According to SevenNet-0 (machine-learned potential), ZrGeO$_{4}$ in I$\bar{4}$m2, no. 119 (+3% (110) biaxial strain) has an energy relative to the unstrained cell of 14.37 meV/atom and a mean in-plane stress, positive in tension of 5.855 GPa.

At the SevenNet-0 (machine-learned potential) level, epsilon-FeSi (under uniaxial strain of -3% in the [001] direction) shows an energy relative to the unstrained cell of 4.775 meV/atom and a uniaxial stress, positive in tension of -4.864 GPa.